a mean-field microkinetic model on r²SCAN+rVV10//rev-vdW-DF2 (worse than guessing on published processes) gives Rh(Me-amd)(CO)2-based thermal ALD of rhodium on rhodium (111) with HCOOH as the second reactant (doses: 10 Pa for 2 s then 100 Pa for 10 s, with 5 s purges, Me-amd: N,N'-dimethylacetamidinate) (remark: this model missed its lab check; the model has no sink for the precursor's carbon, so any that stays limits growth; the slab's lower magnetic state isn't used; no growth of Rh; that may be false, as this functional puts deposition too far uphill; not yet steady) a net per-cycle Rh growth at 100 °C of 0.0051 atoms/nm². a mean-field microkinetic model on rev-vdW-DF2 (worse than guessing on published processes) predicts that thermal ALD of RhSi on silicon-terminated RhSi(011) (MnP structure type, b < a < c) with dicarbonyl(cyclopentadienyl)rhodium(I) as the precursor followed by SiH2Cl2 as the co-reactant (doses: 10 Pa for 2 s then 100 Pa for 10 s, with 5 s purges) (remark: this model missed its lab check; the model has no sink for the precursor's carbon, so any that stays limits growth; some by-products' volatility is assumed; no growth of RhSi, with solid C favoured; that may be false, as this functional puts deposition too far uphill) has a net per-cycle Rh growth at 100 °C of 0.00 atoms/nm² and a net per-cycle Si growth at 100 °C of 0.00 atoms/nm².